Computed values

formula & symmetry & case & theory & E$_{vac}$ − E$_{VBM}$ [eV] \\
\hline
ZnGeN$_2$ & R3m, rhombohedral & (11-20) surface, 6.4 Å film & DFT (PBEsol) & 5.65 \\